First-principles data

the reaction Cu(hfac)(vtms)* → Cu(hfac)* + vtms* on Al-terminated θ-CuAl2(001) precovered with 1.6 hfac per nm² (1.83 nm² cell, hfac: hexafluoroacetylacetonate, vtms: vinyltrimethylsilane, SiC5H12) was studied in harmonic transition-state theory on RPBE//rev-vdW-DF2 (remark: the surface itself rearranges; the layer rearranges into a higher form than its reference, and a lower one may exist; may be too fast, as any rise to the separated fragments isn't counted; further bonds break past the saddle; the reactant is unbound in this method, so this means little), where its log10(k_f/s⁻¹) at 200 °C equals 5.9, its log10(k_f/s⁻¹) at 300 °C equals 7.3 and its log10(k_f/s⁻¹) at 400 °C equals 8.3.
Within harmonic transition-state theory on r2SCAN+rVV10//rev-vdW-DF2, Ni(iPr-amd)2* → Ni(CH₃CH(CH₃)NC(CH₃)NC(CH₃)CH₃)(iPr-amd)* + H* on Al/Ni-terminated NiAl(110) at a CH₃ precoverage of 7.3 nm⁻² (1.64 nm² cell, iPr-amd: N,N'-diisopropylacetamidinate) (remark: the same calculation in rev-vdW-DF2 missed its lab check on clean surfaces' barriers; may be too fast, as any rise to the separated fragments isn't counted) is found to have a log10(k_f/s⁻¹) at 200 °C of -1.3, a log10(k_f/s⁻¹) at 300 °C of 1.1, a log10(k_f/s⁻¹) at 400 °C of 2.7 and a common logarithm of the reaction probability per surface collision from the gas phase at 300 °C, layer blocking not included of -7.8.
Within harmonic transition-state theory on r2SCAN+rVV10//rev-vdW-DF2, Al(CH₃CH(CH₂)CH₃)* → Al* + CH₃CH(CH₂)CH₃* on Al/Ru-terminated RuAl(110) (remark: the same calculation in rev-vdW-DF2 missed its lab check on barriers; the slab's lower magnetic state isn't used) is found to have a log10(k_f/s⁻¹) at 200 °C of 3.0, a log10(k_f/s⁻¹) at 300 °C of 4.6, a log10(k_f/s⁻¹) at 400 °C of 5.8 and a lg(k_rev/s⁻¹) at 300 °C, site-normalised, unit coverages of 5.2.
the reaction SiH2I2* → SiHI2* + H* on Si-terminated NbSi2(10-12) precovered with 3.9 N(CH3)2 per nm² (1.53 nm² cell) was studied in harmonic transition-state theory on optB88-vdW//rev-vdW-DF2 (remark: the same calculation in rev-vdW-DF2 missed its lab check on clean surfaces' barriers; an adsorbed state may be short-lived; it may split as it lands; the surface itself rearranges; the layer rearranges into a higher form than its reference, and a lower one may exist; only an estimate, as no saddle converged), where its log10(k_f/s⁻¹) at 200 °C equals 5.5, its log10(k_f/s⁻¹) at 300 °C equals 6.6 and its log10(k_f/s⁻¹) at 400 °C equals 7.5.
Within harmonic transition-state theory on RPBE//rev-vdW-DF2, the reaction Rh(cyclo[CCH2CH2CHCHCH2CH2CH])(acac)* → Rh(acac)* + cyclo[CCH2CH2CHCHCH2CH2CH]* on Rh(100) (acac: acetylacetonate) (remark: a much lower path may exist; DFT didn't follow the whole path) is found to have a log10(k_f/s⁻¹) at 200 °C of -2.4, a log10(k_f/s⁻¹) at 300 °C of 0.4, a log10(k_f/s⁻¹) at 400 °C of 2.5 and a lg(k_rev/s⁻¹) at 300 °C, site-normalised, unit coverages of 3.1.
Within harmonic transition-state theory on optB88-vdW//rev-vdW-DF2, the reaction CH3CH2I* → CH3CHI* + H* on Ru(0001) precovered with 1.3 cod per nm² (1.59 nm² cell, cod: 1,5-cyclooctadiene) (remark: the same calculation in rev-vdW-DF2 missed its lab check on clean surfaces' barriers; a lower path, on which other bonds change too, may exist; may be too fast, as any rise to the separated fragments isn't counted; a reactant or product has no intact minimum; further bonds break past the saddle) is found to have a log10(k_f/s⁻¹) at 200 °C of 3.5, a log10(k_f/s⁻¹) at 300 °C of 5.1 and a log10(k_f/s⁻¹) at 400 °C of 6.2.
Within harmonic transition-state theory on optB88-vdW//rev-vdW-DF2, CH₃CH₂I* → CH₂CH₂I* + H* on Ir(111) at a MeCp precoverage of 1.9 nm⁻² (1.61 nm² cell) (remark: the same calculation in rev-vdW-DF2 missed its lab check on clean surfaces' barriers; further bonds break past the saddle) is found to have a log10(k_f/s⁻¹) at 200 °C of 8.7, a log10(k_f/s⁻¹) at 300 °C of 9.4, a log10(k_f/s⁻¹) at 400 °C of 9.9 and a lg(k_rev/s⁻¹) at 300 °C, site-normalised, unit coverages of 9.8.
the reaction Ti(CH3)Cl3* → TiCl3* + CH3* on Al-terminated Al3Ti(110) was studied in harmonic transition-state theory on rev-vdW-DF2 (remark: this method missed its lab check on barriers; the program warned about an electronic state), where its log10(k_f/s⁻¹) at 200 °C equals 7.5, its log10(k_f/s⁻¹) at 300 °C equals 8.7, its log10(k_f/s⁻¹) at 400 °C equals 9.5, its lg(k_rev/s⁻¹) at 300 °C, site-normalised, unit coverages equals 10.0 and its log10 of the reactive sticking coefficient at 300 °C equals 0.0.
MoO₂Cl₂* → MoOCl₂* + O* on Mo(110) already carrying 3.6 × 10¹⁴ CH₃/cm² (1.12 nm² cell) was studied in harmonic transition-state theory on RPBE//rev-vdW-DF2 (remark: may be too fast, as any rise to the separated fragments isn't counted), where its log10(k_f/s⁻¹) at 200 °C equals 12.5, its log10(k_f/s⁻¹) at 300 °C equals 12.6, its log10(k_f/s⁻¹) at 400 °C equals 12.6 and its common logarithm of the reaction probability per surface collision from the gas phase at 300 °C, layer blocking not included equals 0.0.
the surface step HfF₄* + SiH₃* → HfF₃* + SiH₃F* at the Si-terminated (210) surface of HfSi (axes b < c < a) was studied in harmonic transition-state theory on r2SCAN+rVV10//rev-vdW-DF2 (remark: the same calculation in rev-vdW-DF2 missed its lab check on barriers), where its base-10 logarithm of the per-site forward rate constant in s⁻¹ at 200 °C and unit coverages equals 1.9, its base-10 logarithm of the per-site forward rate constant in s⁻¹ at 300 °C and unit coverages equals 3.8, its base-10 logarithm of the per-site forward rate constant in s⁻¹ at 400 °C and unit coverages equals 5.2 and its lg(k_rev/s⁻¹) at 300 °C, site-normalised, unit coverages equals 10.3.
Within harmonic transition-state theory on optB88-vdW//rev-vdW-DF2, *Al(CH₂CHCH₂)(CH₃)₂ → *Al(CH₃)₂ + *CH₂CHCH₂ on the Al-terminated (101̄1) facet of Ni₂Al₃ (remark: the same calculation in rev-vdW-DF2 missed its lab check on barriers) is found to have a log10(k_f/s⁻¹) at 200 °C of 12.4, a log10(k_f/s⁻¹) at 300 °C of 12.6, a log10(k_f/s⁻¹) at 400 °C of 12.8, a lg(k_rev/s⁻¹) at 300 °C, site-normalised, unit coverages of 9.7 and a log10 of the reactive sticking coefficient at 300 °C of 0.0.
Within harmonic transition-state theory on RPBE//rev-vdW-DF2, the elementary step H₂(ads) + I(ads) → HI(ads) + H(ads) on Al/Sc-terminated Al₃Sc(111) at a precoverage of 6.0 I nm⁻² (1.16 nm² cell) (remark: the barrier may be too high, as the path starts above the reactants' lowest state) is found to have a base-10 logarithm of the per-site forward rate constant in s⁻¹ at 200 °C and unit coverages of -2.5, a base-10 logarithm of the per-site forward rate constant in s⁻¹ at 300 °C and unit coverages of -0.4, a base-10 logarithm of the per-site forward rate constant in s⁻¹ at 400 °C and unit coverages of 1.0 and a lg(k_rev/s⁻¹) at 300 °C, site-normalised, unit coverages of 4.1.
Within harmonic transition-state theory on rev-vdW-DF2, the reaction Sc(CH3NCH2)* → Sc* + CH3NCH2* on Sc/Si-terminated ScSi(010) (axes c < a < b) (remark: this method missed its lab check on barriers) is found to have a log10(k_f/s⁻¹) at 200 °C of -5.8, a log10(k_f/s⁻¹) at 300 °C of -2.4, a log10(k_f/s⁻¹) at 400 °C of 0.0 and a lg(k_rev/s⁻¹) at 300 °C, site-normalised, unit coverages of 10.6.
the dissociation of adsorbed CH₃C into adsorbed CH₃ and adsorbed carbon on the Mo/Si-terminated tetragonal MoSi₂(110) surface was studied in harmonic transition-state theory on r2SCAN+rVV10//rev-vdW-DF2 (remark: the same calculation in rev-vdW-DF2 missed its lab check on barriers), where its log10(k_f/s⁻¹) at 200 °C equals -6.9, its log10(k_f/s⁻¹) at 300 °C equals -3.5, its log10(k_f/s⁻¹) at 400 °C equals -1.1 and its lg(k_rev/s⁻¹) at 300 °C, site-normalised, unit coverages equals 4.0.
the reaction CH3N(C)CH2CNC* → CH3N(C)CHCNC* + H* on Co(0001) was studied in harmonic transition-state theory on r2SCAN+rVV10//rev-vdW-DF2 (remark: the same calculation in rev-vdW-DF2 missed its lab check on barriers; its magnetic state may differ from rev-vdW-DF2's), where its log10(k_f/s⁻¹) at 200 °C equals 4.4, its log10(k_f/s⁻¹) at 300 °C equals 5.8, its log10(k_f/s⁻¹) at 400 °C equals 6.8 and its lg(k_rev/s⁻¹) at 300 °C, site-normalised, unit coverages equals 1.5.
Within harmonic transition-state theory on r2SCAN+rVV10//rev-vdW-DF2, the reaction Si2H6* + Cl* → SiH3SiH2* + HCl* on Ni/Si-terminated NiSi(010) (axes b < a < c) (remark: the same calculation in rev-vdW-DF2 missed its lab check on barriers; an adsorbate has partly split; the barrier may be far too high, as the path may not begin at the reactant's lowest pose) is found to have a base-10 logarithm of the per-site forward rate constant in s⁻¹ at 200 °C and unit coverages of 0.0, a base-10 logarithm of the per-site forward rate constant in s⁻¹ at 300 °C and unit coverages of 2.3 and a base-10 logarithm of the per-site forward rate constant in s⁻¹ at 400 °C and unit coverages of 3.9.
Within harmonic transition-state theory on optB88-vdW//rev-vdW-DF2, the reaction Al(MeCp)Cl2* → Al(MeCp)Cl* + Cl* on Al-terminated D023-ZrAl3(110) (remark: the same calculation in rev-vdW-DF2 missed its lab check on barriers) is found to have a log10(k_f/s⁻¹) at 200 °C of 12.1, a log10(k_f/s⁻¹) at 300 °C of 12.2, a log10(k_f/s⁻¹) at 400 °C of 12.3, a lg(k_rev/s⁻¹) at 300 °C, site-normalised, unit coverages of 11.8 and a log10 of the reactive sticking coefficient at 300 °C of 0.0.
SiH₂Cl₂* → SiH₂Cl* + Cl* on NiSi₂(111), Si-terminated, 5.2 CH₂CHCH₂ nm⁻² precoverage (1.15 nm² cell) was studied in harmonic transition-state theory on RPBE//rev-vdW-DF2 (remark: the surface itself rearranges; the layer has a lower arrangement that the search missed; the layer rearranges into a higher form than its reference, and a lower one may exist; the search may have missed a lower arrangement of the layer; the barrier may be too low, as DFT didn't follow the whole path; the reactant is unbound in this method, so this means little), where its log10(k_f/s⁻¹) at 200 °C equals -9.0, its log10(k_f/s⁻¹) at 300 °C equals -5.1 and its log10(k_f/s⁻¹) at 400 °C equals -2.4.
Within harmonic transition-state theory on RPBE//rev-vdW-DF2, the reaction SiH3CH3* → CH3* + SiH3* on Si-terminated PtSi(011) (axes b < a < c) precovered with 3.8 CH2CHCH2 per nm² (1.58 nm² cell) (remark: the barrier may be too high, as the path starts above the reactants' lowest state; the reactant is unbound in this method, so this means little) is found to have a log10(k_f/s⁻¹) at 200 °C of -14.6, a log10(k_f/s⁻¹) at 300 °C of -10.1 and a log10(k_f/s⁻¹) at 400 °C of -7.0.
the reaction HCl* → Cl* + H* on Si-terminated TaSi2(10-12) precovered with 5.9 Si per nm² (1.53 nm² cell) was studied in harmonic transition-state theory on rev-vdW-DF2 (remark: this method missed its lab check on clean surfaces' barriers; the search may have missed a lower arrangement of the layer), where its log10(k_f/s⁻¹) at 200 °C equals 11.0, its log10(k_f/s⁻¹) at 300 °C equals 11.1, its log10(k_f/s⁻¹) at 400 °C equals 11.1, its lg(k_rev/s⁻¹) at 300 °C, site-normalised, unit coverages equals 2.1 and its log10 of the reactive sticking coefficient at 300 °C equals -0.6.
Within harmonic transition-state theory on RPBE//rev-vdW-DF2, Ta(CH₃)₂(NH₂)Cl₂* → Ta(CH₃)(NH₂)Cl₂* + CH₃* on the N-terminated ε-TaN(101̄1) surface (remark: a bond is so stretched that an adsorbate may be little more than its pieces) is found to have a log10(k_f/s⁻¹) at 200 °C of 11.3, a log10(k_f/s⁻¹) at 300 °C of 11.6 and a log10(k_f/s⁻¹) at 400 °C of 11.8.
the reaction SiHI2* → SiHI* + I* on Si-terminated Mo5Si3(110) was studied in harmonic transition-state theory on optB88-vdW//rev-vdW-DF2 (remark: the same calculation in rev-vdW-DF2 missed its lab check on barriers), where its log10(k_f/s⁻¹) at 200 °C equals 7.5, its log10(k_f/s⁻¹) at 300 °C equals 8.4, its log10(k_f/s⁻¹) at 400 °C equals 9.0 and its lg(k_rev/s⁻¹) at 300 °C, site-normalised, unit coverages equals 3.1.
Within harmonic transition-state theory on rev-vdW-DF2, the reaction Ti(HN(CH3)2)(N(CH3)2)2Cp(NH)* → Ti(N(CH3)2)2Cp(NH)* + HN(CH3)2* on N/Ti-terminated TiN(100) (remark: this method missed its lab check on barriers; only an estimate, as no saddle converged) is found to have a log10(k_f/s⁻¹) at 200 °C of 12.3, a log10(k_f/s⁻¹) at 300 °C of 12.6, a log10(k_f/s⁻¹) at 400 °C of 12.8 and a lg(k_rev/s⁻¹) at 300 °C, site-normalised, unit coverages of 7.0.
the reaction Cu(P(CH3)3)(Cp)* → Cu(P(CH3)3)* + (Cp)* on Cu(111) was studied in harmonic transition-state theory on RPBE//rev-vdW-DF2 (remark: no saddle, as the path falls straight to the products; the reactant is unbound in this method, so this means little), where its log10(k_f/s⁻¹) at 200 °C equals 11.2, its log10(k_f/s⁻¹) at 300 °C equals 11.3 and its log10(k_f/s⁻¹) at 400 °C equals 11.4.